DFT results

## Y2NiRh (space group Pmma), 1 + 1 superlattice
rev-vdW-DF2 results
remark: doubtful: it includes the strain energy of another functional's geometry
formation energy: -0.57 eV/atom